According to r2SCAN, Zn_i near the amorphous SiO₂/amorphous InGaZnO₄ interface, model 2 (0.0 Å into the amorphous InGaZnO4 from interface 1, bonded to 4 O at charge +2) (remark: one site in one model; shallow levels aren't counted; includes a wider rearrangement of the stack; the defect moves or rebonds away from this site) has a most stable charge state over the full EF range of the a-InGaZnO₄ bandgap of 2 e.